Formula	Symmetry	Case	Functional	Remark	Result
SiC	P63/mmc	-	DFT-PBEsol	doubtful: it includes the strain energy of another functional's geometry	energy relative to the P63mc phase 711.2 meV/atom
tetragonal NiRu	P4/mmm, no. 123	-	DFT (LDA)	without LO-TO splitting	maximum zone-center phonon frequency (no LO-TO splitting) 250 cm-1
orthorhombic Rb₂PbSnIBr₅	Pmmm, no. 47	-	DFT-PBEsol	-	crystallographic density Dx 4.199 g/cm^3; mean distance to the closest neighbouring atom 3.121 Å; unit cell dimension a 5.784 Å; cell parameter along the b axis 6.039 Å; lattice constant c 11.59 Å; average nearest-neighbor distance at the 12-coordinate Rb site 4.154 Å
rhombohedral AuAg₂PdIn	R3m, no. 160	-3.6% (0001) biaxial strain	DFT-PBEsol	-	V/N 16.7 Å³ per atom